First-principles data

Q: What does r2SCAN+rVV10 give for tetrakis(dimethylamido)hafnium adsorbed on a full inhibitor layer of butanal (bound by butanal → C4H7O* + ½ H2; 3.8 per nm²), less one molecule per cell, on bare Ru(0001) (1.57 nm² cell)?
A: The nearest-neighbour distance from the molecule's N to surface Ru is 2.27 angstrom, the shortest distance from the molecule's Hf to an inhibitor's O is 2.26 angstrom, the vertical position of the precursor's Hf atom relative to the topmost non-hydrogen atom of the unperturbed layer, positive above is -0.4 angstrom and the adsorbate net charge from Bader analysis is 0.20 e.